Task: estimate the r²SCAN+rVV10 result for Bi<sub>5</sub>Ga<sub>3</sub>Cl<sub>12</sub> (R-3c).
Answer: VB1–VB2 splitting 0.00 eV

Task: estimate the r²SCAN+rVV10 result for Ba2MgS3 (Pnma).
Answer: modulus of rigidity 26.8 GPa, elastic modulus 67.6 GPa, Poisson's ratio 0.26, crystal density 3.97 g/cm3, bulk modulus B 47.4 GPa and universal anisotropy index A^U 0.06

Q: What does r²SCAN+rVV10 shifted to the HSE06 gap give for C<sub>2</sub>H<sub>5</sub>N<sub>3</sub>OS (P2<sub>1</sub>/c)?
A: The energy at which direct absorption first reaches 1 per micrometre is 4.97 eV, the computed E<sub>onset</sub> − E<sub>g</sub> is 0.10 eV, the energy at which direct absorption first reaches 10 per micrometre is 5.08 eV, the optical absorption coefficient for vertical transitions at a wavelength of 589 nm is 0.00 per μm and the photovoltaic efficiency limit of a 0.5 μm film from direct optical transitions is 0.0 %.

Q: What does r2SCAN give for MoRhIr<sub>2</sub> (Ama2)?
A: The absorption cross section per particle volume (C<sub>abs</sub>/V) for a small sphere immersed in water, 400 to 700 nm is 5.7 μm²/μm³ and the absorption cross section per particle volume (C<sub>abs</sub>/V) for a small sphere immersed in water, 700 to 1350 nm is 3.0 μm²/μm³.

Task: estimate the r2SCAN result for Y2W2Ge2C (C2/m).
Answer: computed VBM–CBM gap 0.00 eV

Task: estimate the r2SCAN result for Y<sub>6</sub>BiAs<sub>2</sub>S<sub>3</sub> (C2/m).
Answer: Re(ε) at 633 nm 4.1 and imaginary part of the dielectric function at 633 nm 4.0

Q: What does r2SCAN give for HfZr2Sn2 (P4/mbm)?
A: The unscreened Drude ħω_p is 3.07 eV, the lowest principal unscreened plasma frequency is 2.73 eV, the lowest plasmon energy is 16.02 eV, the absorptance averaged over the solar spectrum in the opaque limit is 49 %, the light transmittance τ<sub>v</sub> of a 10 nm layer is 29 % and the spectral width of the hyperbolic regime is 0.00 eV.

Q: What does r²SCAN+rVV10 give for AlV<sub>2</sub>Te<sub>4</sub> (Fd-3m)?
A: The V<sub>zz</sub>(Al) is 0.00 ×10²¹ V/m², the V<sub>zz</sub>(V) is -0.34 ×10²¹ V/m², the EFG asymmetry parameter η at the V site is 0.00, the magnitude of the V quadrupole coupling constant is 0.432 MHz, the maximum vanadium nuclear quadrupole resonance (NQR) frequency is 0.093 MHz and the V<sub>zz</sub>(Te) is 20.8 ×10²¹ V/m².

Q: What does r2SCAN give for Y2AuZn (P4/mmm)?
A: The formation energy from the elements is -0.66 eV atom⁻¹.

Task: estimate the r2SCAN result for UOs<sub>2</sub> (Fd-3m).
Answer: U-projected spin moment magnitude from a calculation with spin-orbit coupling 1.64 Bohr magnetons and total spin mag. moment incl. SO coupling 1.74 μB per formula unit

Task: estimate the r²SCAN+rVV10 shifted to the HSE06 gap result for Ba<sub>2</sub>Cu<sub>2</sub>PaSe<sub>5</sub> (C2/m).
Answer: long-wavelength refractive index 2.57, ion-clamped dielectric constant 6.59, refractive index at 589 nm 2.76, double refraction at long wavelengths 0.130, 589 nm birefringence 0.162 and energy at which direct absorption first reaches 1 per micrometre 1.70 eV

Task: estimate the r²SCAN + SOC result for V<sub>6</sub>FeGa (Pm-3).
Answer: μ<sub>orb</sub> of V (spins ∥ a) -0.008 Bohr magnetons and μ<sub>orb</sub> of Fe (spins ∥ a) 0.032 Bohr magnetons